With GGA-PBEsol, we obtain for ordered Hf0.25Ti0.75O2 (space group C222, #21) an E_f of -3.27 eV per atom.
With SCAN, we obtain for the potassium scandium iodide K3ScI6 (space group Fm-3m, #225) (remark: doubtful: it includes the strain energy of another functional's geometry) an E_f of -1.64 eV per atom.
Calculations on CdZn2Te3 (space group Cm) (Cm order with 39% unlike pairs) with PET-OMat-S (machine-learned potential) yield an E_f of -0.46 eV per atom.
Calculations on the ruthenium cobalt silicide RuCo2Si6 (space group Immm, #71) with LDA (remark: doubtful: it includes the strain energy of another functional's geometry) yield an E_f of -0.50 eV per atom.
Calculations on the bismuth aluminum oxide BiAlO3 (space group C2/m, #12) with MACE-MPA-0 (machine-learned potential) yield an E_f of -2.06 eV per atom.
Calculations on ordered Zr0.5Hf0.5Si (space group Pm, #6) with GGA-PBEsol yield an E_f of -0.96 eV per atom.
Calculations on NaAsSSe (space group R3m, #160) with GGA-PBE yield an E_f of -0.52 eV per atom.
Calculations on the gallium yttrium nitride GaY2N3 (space group P3m1, #156) with GGA-PBEsol (remark: doubtful: it includes the strain energy of another functional's geometry) yield an E_f of -1.13 eV per atom.
Calculations on the indium telluride In4Te (space group P-42_1c, #114) with GGA-PBE (remark: doubtful: it includes the strain energy of another functional's geometry) yield an E_f of 0.02 eV per atom.
With PET-MAD-S 1.6 (machine-learned potential), we obtain for GaAlNSb (space group P3m1) an E_f of -0.14 eV per atom.
With PET-OMAD-S (machine-learned potential), we obtain for the tantalum tungsten nitride TaWN2 (space group P-6m2, #187) an E_f of -0.84 eV per atom.
With MACE-MPA-0 (machine-learned potential), we obtain for Sr2ZrNbO6 (space group P4/mmm) (started as P4/mmm) an E_f of -3.11 eV per atom.
Calculations on BiSbS3 (space group R3m, #160) with LDA yield an E_f of -0.45 eV per atom.
With MACE-MPA-0 (machine-learned potential), we obtain for KLaTi2O6 (space group Pmm2) an E_f of -3.20 eV per atom.
With WC, we obtain for gallium antimonate (space group P3_121, #152) (remark: doubtful: it includes the strain energy of another functional's geometry) an E_f of -1.22 eV per atom.
Calculations on Al4AsSb3 (space group Cmmm) with rSCAN (remark: doubtful: it includes the strain energy of another functional's geometry) yield an E_f of 0.26 eV per atom.
With LAK, we obtain for HgMgSe2 (space group P3m1) (remark: doubtful: it includes the strain energy of another functional's geometry) an E_f of -0.71 eV per atom.
Calculations on ordered PdNiGe0.5Si1.5 (space group Pm, #6) with PET-OMat-S (machine-learned potential) yield an E_f of -0.45 eV per atom.
With MACE-MPA-0 (machine-learned potential), we obtain for ordered W0.75Mo0.25TiSi2 (space group Pm, #6) (remark: doubtful: it relaxed to a cell whose proportions differ from the given one's by over 8%) an E_f of -0.42 eV per atom.
With GGA-PBEsol, we obtain for AuBiAsCl (space group R3m, #160) an E_f of -0.11 eV per atom.
Calculations on ordered VS1.5Te0.5 (space group P3m1, #156) with PBE+D3(BJ) yield an E_f of -0.80 eV per atom.
With GGA-PBE, we obtain for the niobium vanadium nitride NbVN2 (space group P4/mmm, #123) (remark: doubtful: it includes the strain energy of another functional's geometry) an E_f of -0.94 eV per atom.
With GGA-PBEsol, we obtain for the tungsten titanium silicide WTiSi2 (space group Pmm2, #25) an E_f of -0.37 eV per atom.
Calculations on the calcium beryllium sulfide CaBeS4 (space group P2_1/c, #14) with GGA-PBE yield an E_f of -0.79 eV per atom.
Calculations on the titanium niobium oxide TiNbO4 (space group I4_1/a, #88) with SevenNet-0 (machine-learned potential) yield an E_f of -2.69 eV per atom.
Calculations on Ca6BiSiN2 (space group Fm-3m, #225) with LDA yield an E_f of -1.05 eV per atom.
With r²SCAN, we obtain for the strontium hafnium lead oxide Sr2HfPbO6 (space group Amm2, #38) an E_f of -2.78 eV per atom.
With PET-OMat-S (machine-learned potential), we obtain for GaGeN2 (space group P6_3/mmc, #194) an E_f of 0.36 eV per atom.
Calculations on MoReS2Se2 (space group P3m1, #156) with PBE+D3(BJ) yield an E_f of -0.54 eV per atom.
Calculations on Ni4GeS8 (space group F-43m, #216) with RPBE (remark: doubtful: it includes the strain energy of another functional's geometry) yield an E_f of -0.15 eV per atom.
Calculations on Al2TeSe (space group P63mc) with r2SCAN+D4 yield an E_f of -0.60 eV per atom.
With PBEsol+D3, we obtain for the indium aluminum nitride InAl5N6 (space group P31m, #157) an E_f of -1.43 eV per atom.